Calculated properties

Q: What does r²SCAN+rVV10 give for (NH4)4P4S8·2H2O [Pbam, no. 55]?
A: The mean Bader basin volume (N) is 15.4 Å³, the mean Bader basin volume (H) is 2.9 Å³, the mean Bader basin volume (P) is 13.3 Å³, the mean Bader basin volume (O) is 20.5 Å³ and the mean Bader basin volume (S) is 33.6 Å³.

Task: estimate the r²SCAN+U result for Na3ScMo2O6 [C2/m].
Answer: electron density of states mass 12 m_e, effective density of conduction states at 300 K 1e+21 per cm³, distance to the next conduction band of its spin 0.01 eV, hole mass 3.5 m_e, hole density of states mass 4.7 m_e and effective density of valence states at 300 K 2.5e+20 per cm³

Q: What does r2SCAN give for Ti5ZnBi3 [P6_3/mcm, no. 193]?
A: The formation energy is -0.25 eV per atom.

Q: What does r2SCAN give for AuGaSi [C2/m, no. 12]?
A: The nearest neighbours (Si–Si) is 2.34 Å, the nearest neighbours (Au–Si) is 2.47 Å and the nearest neighbours (Au–Ga) is 2.60 Å.

Q: What does r2SCAN give for Y3Zn4Al7 [C2/m]?
A: The plasma frequency is 4.07 eV, the rms Fermi velocity is 5.56 ×10⁵ m/s, the resistivity times mean free path is 17.9 ×10⁻¹⁶ Ω m², the lowest plasma frequency is 3.34 eV, the highest plasma frequency is 4.72 eV and the resistivity times mean free path along best axis is 13.9 ×10⁻¹⁶ Ω m².

Q: What does r²SCAN+rVV10 give for PbC2O4·2H2O [Pnma, no. 62]?
A: The formation energy is -1.19 eV per atom.

Task: estimate the r2SCAN result for CaLaGa2 [Fm-3m, no. 225].
Answer: interband ε2 (0.5 eV) 9.8, interband ε2 (0.75 eV) 19, interband ε2 (1 eV) 16, interband ε2 (1.25 eV) 16, interband ε2 (1.5 eV) 26 and interband ε2 (2 eV) 31

Q: What does r²SCAN+U+rVV10 give for K3Mn2Br5Cl2 [I4/mmm]?
A: The electrons per atom (filled shells, Cl 3p) is 5.7 and the band centre from the valence band top (filled shells, Cl 3p) is -1.69 eV.

Task: estimate the r2SCAN result for LaRuSn2 [Cmcm, no. 63].
Answer: colour CIELAB (L*) 76, colour CIELAB (a*) -1, colour CIELAB (b*) 3 and colour CIELAB (C*) 3

Task: estimate the r²SCAN+U result for Sr2MnNbO6 [I4/m, no. 87].
Answer: elastic constant (C11) 294 GPa, elastic constant (C12) 94.3 GPa, elastic constant (C13) 105 GPa, elastic constant (C33) 224 GPa, elastic constant (C44) 70.2 GPa and elastic constant (C66) 98.3 GPa

Q: What does r2SCAN give for RuRhP [Pnma, no. 62]?
A: The nearest neighbours (Ru–P) is 2.26 Å and the nearest neighbours (Rh–P) is 2.31 Å.

Task: estimate the r2SCAN result for Ca2Pd8As [Amm2, no. 38].
Answer: interband ε2 (0.5 eV) 56, interband ε2 (0.75 eV) 46, interband ε2 (1 eV) 43, interband ε2 (1.25 eV) 33, interband ε2 (1.5 eV) 28 and interband ε2 (2 eV) 20

Q: What does r²SCAN + SOC give for C28H36N2O4S2 [P-1]?
A: The r2SCAN gap with the coupling is 2.21 eV.

Q: What does r2SCAN give for Ni3C [P6_322, no. 182]?
A: The interband ε2 (0.5 eV) is 78, the interband ε2 (0.75 eV) is 39, the interband ε2 (1 eV) is 31, the interband ε2 (1.25 eV) is 26, the interband ε2 (1.5 eV) is 18 and the interband ε2 (2 eV) is 12.

Q: What does r2SCAN give for Sr2Zn3(PO4)2(TeO3)2 [P2_1/c, no. 14]?
A: The bulk modulus is 71 GPa.

Q: What does r2SCAN give for La3Pt7B2 [R-3m]?
A: The nearest neighbours (Pt–B) is 2.18 Å, the nearest neighbours (Pt–Pt) is 2.78 Å and the nearest neighbours (La–Pt) is 3.18 Å.

Task: estimate the r2SCAN result for CeYS3 [Pnma, no. 62].
Answer: electrons per atom (filled shells, Ce 5d) 1.8, electrons per atom (filled shells, Ce 4f) 1.2, band centre from the valence band top (filled shells, Ce 4f) -0.41 eV, electrons per atom (filled shells, Y 4d) 1.7, electrons per atom (filled shells, S 3p) 4.7 and band centre from the valence band top (filled shells, S 3p) -3.16 eV

Q: What does r²SCAN shifted to the HSE06 gap give for SrB4Se7 [Pmn2_1, no. 31]?
A: The onset of direct absorption at 1 per μm is 3.40 eV, the theoretical onset above band gap is 0.24 eV, the onset of direct absorption at 10 per μm is 3.73 eV, the direct absorption at 589 nm is 0.00 per μm and the efficiency of an ideal solar cell 0.5 μm thick by direct absorption is 1.9 %.

Task: estimate the r2SCAN result for Nd2MgNi2 [P4/mbm].
Answer: resistivity times mean free path along worst axis 21.2 ×10⁻¹⁶ Ω m²

Task: estimate the r2SCAN result for Na2Si3O7 [P2_1/c, no. 14].
Answer: elastic constant (C46) -4.4 GPa

Q: What does r2SCAN give for Hf2ZnC [R3m]?
A: The nearest neighbours (Hf–C) is 2.24 Å and the nearest neighbours (Hf–Zn) is 2.97 Å.

Task: estimate the r²SCAN+rVV10 result for La2N [P-3m1, no. 164].
Answer: density 6.23 g/cm³

Q: What does r2SCAN give for Sr2In3Ga5 [P-4m2]?
A: The colour CIELAB (L*) is 81, the colour CIELAB (a*) is 3, the colour CIELAB (b*) is -3 and the colour CIELAB (C*) is 4.

Task: estimate the r²SCAN shifted to the HSE06 gap result for Ca2InAlO5 [Cmc21].
Answer: refractive index at long wavelengths 1.85, electronic permittivity 3.44, refractive index at 589 nm 1.88, birefringence at long wavelengths 0.032, birefringence at 589 nm 0.033 and Abbe number 42

Task: estimate the r2SCAN result for Hf2ZrPtAu2Al3 [Amm2, no. 38].
Answer: bulk modulus 158 GPa

Task: estimate the r²SCAN+rVV10 result for RbYSnCl6 [P312, no. 149].
Answer: distance to the next valence band 1.46 eV

Q: What does r²SCAN+U give for Fe2Cr3O12 [P-1, no. 2]?
A: The electron density of states mass is 13 m_e, the effective density of conduction states at 300 K is 1.2e+21 per cm³, the distance to the next conduction band of its spin is 0.01 eV, the hole mass is 14 m_e, the hole density of states mass is 10 m_e and the effective density of valence states at 300 K is 8.3e+20 per cm³.

Task: estimate the r²SCAN+rVV10 result for Cs2TeS4 [C2/m, no. 12].
Answer: electron effective mass 0.69 electron masses

Q: What does r2SCAN give for Ti3O3N2 [Cm, no. 8]?
A: The nearest neighbours (Ti–N) is 1.88 Å and the nearest neighbours (Ti–O) is 1.88 Å.

Task: estimate the r2SCAN result for Sr2Au7Ge [P-4m2, no. 115].
Answer: interband ε2 (3 eV) 6.9 and interband ε2 (5 eV) 5.6

Q: What does r2SCAN give for Ti2PdZn5 [I4/mmm, no. 139]?
A: The magnetic moment is 0.00 μB per atom.

Task: estimate the r2SCAN result for Ba4Ru3NbO12 [R-3m].
Answer: states at the Fermi level per eV per atom of its element (Ba 5d) 0.039, states at the Fermi level per eV per atom of its element (Ru 4d) 1.06, states at the Fermi level per eV per atom of its element (Nb 4d) 0.14 and states at the Fermi level per eV per atom of its element (O 2p) 0.13